Computed values

Compound & Symmetry & Case & experiment & Functional & Remark & low-frequency dielectric constant \\
\hline
MgCd$_{3}$S$_{2}$Se$_{2}$ & R3m & - & - & PBEsol & doubtful & 9.5 \\
Al$_{4}$CN$_{2}$O & I-42m & - & - & PBEsol & - & 9.9 \\
monoclinic WMgO$_{4}$ & - & under +1.12% shear between [100] and [010] & unstrained WMgO4 (P2/c): static permittivity 18 (298 K, component eps11, 5-500 kHz) & r²SCAN & - & 13.3 \\
InGa$_{3}$S$_{6}$ & R3 & - & - & PBEsol & doubtful & 25.0 \\